Calculated properties

When Ir diffusion by exchange with a vacancy in Ti (space group P6_3/mmc) (Ti-site substitutional–vacancy pair, vacancy also on the Ti site) is calculated with PBEsol on r2SCAN geometries (remark: not checked against measurements), the impurity–vacancy binding energy (positive if attractive) is 0.31 eV. We ran RPBE on r2SCAN geometries on Ag diffusion by exchange with a vacancy in NbC (space group Fm-3m) (Nb-site substitutional–vacancy pair, vacancy also on the Nb site) (remark: not checked against measurements; the ideal crystal is unstable in this method; the host rearranges differently round the pair and the lone vacancy) and found that its impurity–vacancy binding energy (positive if attractive) is 0.43 eV. We ran RPBE on r2SCAN geometries on Cr diffusion by exchange with a vacancy in Nb2N (space group P-31m) (Nb-site substitutional–vacancy pair, vacancy also on the Nb site) (remark: not checked against measurements) and found that its impurity–vacancy binding energy (positive if attractive) is 0.27 eV. We ran optB86b-vdW on r2SCAN geometries on Re migration by the vacancy mechanism in MoP (space group P-6m2) (on Mo's site, paired with a vacancy of Mo) (remark: not checked against measurements) and found that its impurity–vacancy binding energy (positive if attractive) is 0.11 eV. When Ni migration by the vacancy mechanism in RuTi (space group Pm-3m) (on Ru's site, paired with a vacancy of Ru) is calculated with RPBE on r2SCAN geometries (remark: not checked against measurements), the impurity–vacancy binding energy (positive if attractive) is 0.09 eV. We ran r2SCAN meta-GGA on Os diffusion by exchange with a vacancy in TiB2 (space group P6/mmm) (Ti-site substitutional–vacancy pair, vacancy also on the Ti site) (remark: not checked against measurements; may not be converged with the cell's size) and found that its impurity–vacancy binding energy (positive if attractive) is 0.92 eV. We ran r2SCAN meta-GGA on Os diffusion by exchange with a vacancy in AlRu (space group Pm-3m) (Ru-site substitutional–vacancy pair, vacancy also on the Ru site) (remark: not checked against measurements) and found that its impurity–vacancy binding energy (positive if attractive) is 0.00 eV. We ran r2SCAN meta-GGA on Ni diffusion by exchange with a vacancy in AlOs (space group Pm-3m) (Os-site substitutional–vacancy pair, vacancy also on the Os site) (remark: not checked against measurements) and found that its impurity–vacancy binding energy (positive if attractive) is 0.16 eV.